Computed values

| compound | system | theory | remark | result |
|---|---|---|---|---|
| transition state of the gas-phase reaction Ru(C2H5)Cp(CO)2 + cyclo[NHSiH2NHSiH2] → Ru(NHSiH2NHSiH2CH2CH3)Cp(CO)2 | singlet path; second reactant: a molecular model of a silazane ring of two Si; surface modeled: silicon nitride | ωB97X-D3(BJ) | - | length of the forming Si–C bond 2.04 Å; Si–C Mayer bond order (forming bond) 0.73 |
| first transition state in the aqueous cleavage of the Si-C bond of Si(OH)3-CH2NH2 (a cluster model of a low-k film, as made or after a plasma) by HF | 3 further explicit waters, etchant at 1 mol/L, associative path; at this point: Si-F forms | B3LYP-D4/C-PCM | - | distance between the central Si and the leaving C 1.891 Å; magnitude of the imaginary vibrational frequency 168 cm-1; length of the forming Si–F bond 2.262 Å; angle between the incoming and leaving groups at the reaction center 84 deg |
| intermediate in the aqueous cleavage of the Si-C bond of Si(OH)3-CH2SiH3 (a cluster model of SiC or SiCO) by acid hydrolysis with H3O⁺ | no further explicit waters, etchant at 1 mol/L, direct path with no adduct; at this point: with the bond whole | B3LYP-D4/C-PCM | - | distance between the central Si and the leaving C 2.049 Å |
| intermediate in the aqueous cleavage of the Si-C bond of Si(OH)3-CH=CH2 (a cluster model of a low-k film, as made or after a plasma) by OH⁻ | 3 further explicit waters, etchant at 1 mol/L, associative path; at this point: adduct | B3LYP-D4/C-PCM | - | distance between the central Si and the leaving C 1.889 Å |
| transition state of the gas-phase reaction RuCp2 + SiF(OSiH3)3 → RuCpF + Si(OSiH3)3(cyclo[CHCHCHCHCH]) | singlet path, step 2 of 2; second reactant: a molecular model of a fluoride; surface modeled: silica | ωB97X-D3(BJ) | - | Si–C distance (bond formed in the reaction) 1.93 Å; Mayer bond order (MBO) of the Si–C bond created during the reaction 0.92 |
| third intermediate in the aqueous cleavage of the Si-C bond of Si(OH)3-CH2SiH3 (a cluster model of SiC or SiCO) by acid hydrolysis with H3O⁺ | 3 further explicit waters, etchant at 1 mol/L, dissociative path; at this point: with the bond broken and nothing in its place | B3LYP-D4/C-PCM | - | distance between the central Si and the leaving C 3.731 Å |
| transition state of the gas-phase ligand exchange Al(CH3)2Cl + SiH3N(CH3)2 → Al(N(CH3)2)(CH3)Cl + SiH3CH3 | on the singlet potential energy surface | ωB97X-D3(BJ) | - | length of the forming Si–C bond 2.16 Å; Si–C Mayer bond order (forming bond) 0.65 |
| the intermediate in the aqueous cleavage of the Si-C bond of Si(OH)3-CH(SiH3)2 (a cluster model of SiC or SiCO) by HF2⁻ | 3 further explicit waters, etchant at 1 mol/L, associative path; at this point: adduct | B3LYP-D4/C-PCM | - | distance between the central Si and the leaving C 1.883 Å; new-bond length d(Si–F) 1.760 Å; bond angle between the newly attached and departing groups 91 deg |
| gaseous SiMe2(NC4H8) | name: dimethyl(pyrrolidino)silicon | ωB97X-D3(BJ) | - | centre-to-ligand Si–C distance 1.882 Å; distance between the silicon and nitrogen atoms 1.730 Å; angle C-Si-C 110 deg; carbon–silicon–nitrogen angle 108 deg |
| the intermediate in the aqueous cleavage of the Si-C bond of Si(OH)3-CH2SiH3 (a cluster model of SiC or SiCO) by HF | 4 further explicit waters, etchant at 1 mol/L, dissociative path; at this point: with the bond broken and nothing in its place | B3LYP-D4/C-PCM | - | distance between the central Si and the leaving C 3.924 Å |
| gaseous SiMe(OMe)2⁺ | singlet, cation of: dimethoxo(methyl)silicon | ωB97X-D3(BJ) | - | centre-to-ligand Si–C distance 1.813 Å; centre-to-ligand Si–O distance 1.565 Å; carbon–silicon–oxygen angle 118 deg; angle O-Si-O 124 deg |
| first activated complex formed as HF splits the silicon–carbon bond of Si(NH₂)₃-CH₂SiH₃ (a cluster mimicking SiCN) in aqueous solution | 3 further explicit waters, etchant at 1 mol/L, associative path; at this point: Si-F forms | B3LYP-D4/C-PCM | - | distance between the central Si and the leaving C 1.878 Å; magnitude of the imaginary vibrational frequency 149 cm-1; length of the forming Si–F bond 2.333 Å; angle between the incoming and leaving groups at the reaction center 173 deg |
| TS for the homogeneous vapor-phase exchange of ligands that converts In(CH₃)₃ and SiH(CH₃)₃ into InH(CH₃)₂ and Si(CH₃)₄ | on the singlet potential energy surface | ωB97X-D3(BJ) | - | length of the forming Si–C bond 2.38 Å; Si–C Mayer bond order (forming bond) 0.49 |
| first transition state in the aqueous cleavage of the Si-C bond of Si(OSiH3)3-CH3 (a cluster model of a low-k organosilicate) by HF with H3O⁺ | 3 further explicit waters, etchant at 1 mol/L, its parts already together, associative path; at this point: Si-F forms and H transfer | B3LYP-D4/C-PCM | - | distance between the central Si and the leaving C 1.855 Å; magnitude of the imaginary vibrational frequency 132 cm-1; length of the forming Si–F bond 2.120 Å; angle between the incoming and leaving groups at the reaction center 83 deg |
| gaseous SiMeBr2⁺ | singlet, cation of: dibromo(methyl)silicon | ωB97X-D3(BJ) | - | distance between the silicon and carbon atoms 1.819 Å; centre-to-ligand Si–Br distance 2.110 Å; angle Br-Si-Br 118 deg; bromine–silicon–carbon angle 121 deg |
| intermediate in the aqueous cleavage of the Si-C bond of SiF3-CH3 (a cluster model of a low-k organosilicate) by HF2⁻ | 1 further explicit water, etchant at 1 mol/L, associative path; at this point: adduct | B3LYP-D4/C-PCM | - | distance between the central Si and the leaving C 1.861 Å |
| gaseous SiMe(OEt) | name: ethoxo(methyl)silicon | ωB97X-D3(BJ) | - | centre-to-ligand Si–C distance 1.889 Å; distance between the silicon and oxygen atoms 1.655 Å; carbon–silicon–oxygen angle 97 deg |
| first transition state in the aqueous oxidation of the Si-C bond of Si(OH)3-CH3 (a cluster model of a low-k organosilicate) by peracetic acid | 3 further explicit waters, etchant at 1 mol/L, multistep oxidation; at this point: Si-O forms | B3LYP-D4/C-PCM | - | distance between the central Si and the leaving C 1.856 Å; magnitude of the imaginary vibrational frequency 126 cm-1; length of the forming Si–O bond 2.343 Å; angle between the incoming and leaving groups at the reaction center 80 deg |
| the intermediate in the aqueous cleavage of the Si-C bond of SiF3-CH3 (a cluster model of a low-k organosilicate) by F⁻ | 2 further explicit waters, etchant at 1 mol/L, associative path; at this point: adduct | B3LYP-D4/C-PCM | - | distance between the central Si and the leaving C 1.861 Å |
| gaseous SiEtCl⁻ | doublet, anion of: chloro(ethyl)silicon | ωB97X-D3(BJ) | - | centre-to-ligand Si–C distance 1.944 Å; distance between the silicon and chlorine atoms 2.247 Å; carbon–silicon–chlorine angle 95 deg |
| gaseous Si(nBu)F3 | name: butyltrifluorosilane | ωB97X-D3(BJ) | - | centre-to-ligand Si–C distance 1.834 Å; centre-to-ligand Si–F distance 1.586 Å; carbon–silicon–fluorine angle 112 deg; angle F-Si-F 107 deg |
| transition state of the gas-phase reaction HfCpCl3 + cyclo[NHSiH2NHSiH2] → Hf(NHSiH2NHSiH2(cyclo[CHCHCHCHCH]))Cl3 | singlet path; second reactant: a molecular model of a silazane ring of two Si; surface modeled: silicon nitride | ωB97X-D3(BJ) | another of the model's groups binds in the highest saddle, which may lie too low | length of the forming Si–C bond 2.45 Å; Si–C Mayer bond order (forming bond) 0.30 |
| the gas-phase ligand exchange SiH(CH3)3 + AlH3 → SiH2(CH3)2 + AlH2(CH3) | - | ωB97X-D3(BJ) | - | bond length r(Si–C) (reactant 1, reacting bond) 1.87 Å; Mayer bond order of the reacting Si-C bond in the first reactant 1.11; Si Hirshfeld charge (first reactant) 0.36 e; second reactant's reacting Al–H bond length 1.59 Å; MBO(Al–H) for the reacting bond in the second reactant 0.95; Hirshfeld (stockholder) charge of aluminum in the second reactant 0.49 e |
| gas-phase protolysis Si(CH3)3(N(CH3)2) + HCOOH → Si(CH3)2(N(CH3)2)(OCHO) + CH4 | - | ωB97X-D3(BJ) | - | bond length r(Si–C) (reactant 1, reacting bond) 1.87 Å; Mayer bond order of the reacting Si-C bond in the first reactant 1.13; Si Hirshfeld charge (first reactant) 0.41 e; second reactant's reacting H–O bond length 0.97 Å; MBO(H–O) for the reacting bond in the second reactant 0.95 |
| second transition state in the aqueous cleavage of the Si-C bond of SiF3-CH3 (a cluster model of a low-k organosilicate) by OH⁻ | 3 further explicit waters, etchant at 1 mol/L, associative path; at this point: Si-O forms, Si-C breaks and H transfer | B3LYP-D4/C-PCM | - | distance between the central Si and the leaving C 2.204 Å; magnitude of the imaginary vibrational frequency 1490 cm-1; length of the forming Si–O bond 1.860 Å; angle between the incoming and leaving groups at the reaction center 78 deg |
| second intermediate in the aqueous cleavage of the Si-C bond of Si(OH)3-CH(SiH3)2 (a cluster model of SiC or SiCO) by acid hydrolysis with H3O⁺ | 3 further explicit waters, etchant at 1 mol/L, dissociative path; at this point: with the bond broken and nothing in its place | B3LYP-D4/C-PCM | - | distance between the central Si and the leaving C 3.886 Å |
| gas-phase protonolysis TS for SiCl(CH₃)₃ + HCl → SiCl₂(CH₃)₂ + CH₄ | on the singlet potential energy surface | ωB97X-D3(BJ) | - | Si···C separation in the bond undergoing cleavage 2.14 Å; bond order (Mayer) of the Si–C bond undergoing cleavage 0.61; H···Cl separation in the bond undergoing cleavage 1.77 Å; bond order (Mayer) of the H–Cl bond undergoing cleavage 0.31; length of the forming Si–Cl bond 2.63 Å; Si–Cl Mayer bond order (forming bond) 0.44 |
| TS for the homogeneous vapor-phase exchange of ligands that converts Al(C₂H₅)₃ and SiH₂Cl₂ into Al(C₂H₅)₂Cl and SiH₂ClCH₂CH₃ | on the singlet potential energy surface | ωB97X-D3(BJ) | - | length of the forming Si–C bond 2.13 Å; Si–C Mayer bond order (forming bond) 0.64 |
| product-side complex on the gas-phase ligand-exchange pathway from Rh(CH₂CHCH₂)₃ + SiH₂I₂ to Rh(CH₂CHCH₂)₂I + SiH₂ICH₂CHCH₂ | singlet state | ωB97X-D3(BJ) | - | Si–C distance (bond formed in the reaction) 1.87 Å; Mayer bond order (MBO) of the Si–C bond created during the reaction 1.07 |
| second transition state in the aqueous cleavage of the Si-C bond of SiF3-CH3 (a cluster model of a low-k organosilicate) by F⁻ with NH4⁺ | 3 further explicit waters, etchant at 1 mol/L, its parts already together, associative path; at this point: Si-O forms | B3LYP-D4/C-PCM | - | distance between the central Si and the leaving C 1.881 Å; magnitude of the imaginary vibrational frequency 77 cm-1; length of the forming Si–O bond 2.667 Å; angle between the incoming and leaving groups at the reaction center 78 deg |
| intermediate in the aqueous cleavage of the Si-C bond of Si(OH)3-CH2Cl (a cluster model of a low-k film, as made or after a plasma) by HF | 3 further explicit waters, etchant at 1 mol/L, associative path; at this point: adduct | B3LYP-D4/C-PCM | - | distance between the central Si and the leaving C 1.906 Å; new-bond length d(Si–F) 1.757 Å; bond angle between the newly attached and departing groups 86 deg |
| an intermediate of the gas-phase ligand exchange Ni(CH2CHCH2)2 + SiH2Cl2 → Ni(CH2CHCH2)Cl + SiH2ClCH2CHCH2 | singlet, whose only reacting bonds are the old Ni-C and the new Ni-Cl and the new Si-C, off the path | ωB97X-D3(BJ) | - | Si–C distance (bond formed in the reaction) 2.35 Å; Mayer bond order (MBO) of the Si–C bond created during the reaction 0.43 |